GaP, osmium incorporated on the gallium sublattice, net spin moment: 0 μB for charge +1, 1 μB for charge 0
functional: HSE06
(+/0) charge transition level above the VBM: 0.98 eV
(+/0) charge transition level below the CBM: 1.28 eV